Crystal  Symmetry  Functional  Formation energy from the elements [eV atom⁻¹]
Sr2Bi2Se7  Imma  SevenNet-0 (machine-learned potential)  -0.79